Q: What does r2SCAN give for Ti4GaC2Sb (P-6m2)?
A: The DOS(E_F) is 0.37 per eV per atom.

Task: estimate the r2SCAN result for Ca2In5Ga (I4/mmm).
Answer: DOS(E_F) 0.38 per eV per atom

Task: estimate the r2SCAN result for MgRh2Sb (P4/mmm).
Answer: DOS(E_F) 0.30 per eV per atom

Task: estimate the r2SCAN result for BaMg11Al (C2/m).
Answer: DOS(E_F) 0.40 per eV per atom

Task: estimate the r2SCAN result for Ca2NiSn2 (C2/m).
Answer: DOS(E_F) 0.48 per eV per atom

Task: estimate the r2SCAN result for Pd2MnAl (P4/mmm).
Answer: DOS(E_F) 0.40 per eV per atom

Q: What does r2SCAN give for Sc4InC2Sb (P-6m2)?
A: The DOS(E_F) is 0.30 per eV per atom.

Task: estimate the r2SCAN result for ordered Zr0.5Ti0.5Rh (P4/mmm).
Answer: DOS(E_F) 0.89 per eV per atom

Task: estimate the r2SCAN result for Yb2Ru3RhSi4 (P-4m2).
Answer: DOS(E_F) 1.12 per eV per atom

Task: estimate the r2SCAN result for Sr2Au5Zn2 (P4/mmm).
Answer: DOS(E_F) 0.27 per eV per atom

Task: estimate the r2SCAN result for FeRu5Ga4 (P4/mmm).
Answer: DOS(E_F) 0.85 per eV per atom

Task: estimate the r2SCAN result for BaSrMg10 (Pmmm).
Answer: DOS(E_F) 0.56 per eV per atom

Task: estimate the r2SCAN result for Pd8Si2Bi (C2/m).
Answer: DOS(E_F) 0.38 per eV per atom

Task: estimate the r2SCAN result for MgPd4Cu (C2/m).
Answer: DOS(E_F) 0.45 per eV per atom

Q: What does r2SCAN+rVV10 give for Sr2YTe3 (C2/m)?
A: The DOS(E_F) is 0.38 per eV per atom.

Task: estimate the r2SCAN result for Fe7Ge3 (C2/m).
Answer: DOS(E_F) 0.51 per eV per atom

Task: estimate the r2SCAN result for HfNbCu2Sn4 (P4mm).
Answer: DOS(E_F) 0.23 per eV per atom

Q: What does r2SCAN give for Ba3Ru4Ga4 (I-43m)?
A: The DOS(E_F) is 0.30 per eV per atom.

Task: estimate the r2SCAN result for YFe2Al9 (I41/amd).
Answer: DOS(E_F) 0.44 per eV per atom

Q: What does r2SCAN give for Sr2AgZn3Si4 (P-4m2)?
A: The DOS(E_F) is 0.32 per eV per atom.

Task: estimate the r2SCAN result for Fe3Co (Cmcm).
Answer: DOS(E_F) 0.30 per eV per atom

Task: estimate the r2SCAN result for PdAu14In (Amm2).
Answer: DOS(E_F) 0.29 per eV per atom

Q: What does r2SCAN give for PtAg2Au5 (Pbam)?
A: The DOS(E_F) is 0.28 per eV per atom.

Q: What does r2SCAN+rVV10 give for Sr3BiS4 (I4/mmm)?
A: The DOS(E_F) is 0.12 per eV per atom.

Q: What does r2SCAN give for Sr2Zn3AlGe4 (P-4m2)?
A: The DOS(E_F) is 0.15 per eV per atom.

Task: estimate the r2SCAN result for Pd2Ge3 (Pnma).
Answer: DOS(E_F) 0.19 per eV per atom

Q: What does r2SCAN give for CaHf2Ir3 (P4/mmm)?
A: The DOS(E_F) is 0.42 per eV per atom.

Q: What does r2SCAN give for V3C2P (P63/mmc)?
A: The DOS(E_F) is 0.67 per eV per atom.

Q: What does r2SCAN give for Pd17Se15 (Pm-3m)?
A: The DOS(E_F) is 0.43 per eV per atom.

Q: What does r2SCAN give for TaRhIrCu (F-43m)?
A: The DOS(E_F) is 0.16 per eV per atom.

Task: estimate the r2SCAN result for Ti4Cr2In3C3 (C2/c).
Answer: DOS(E_F) 0.40 per eV per atom

Q: What does r2SCAN give for AgSc6S4 (Cmcm)?
A: The DOS(E_F) is 0.54 per eV per atom.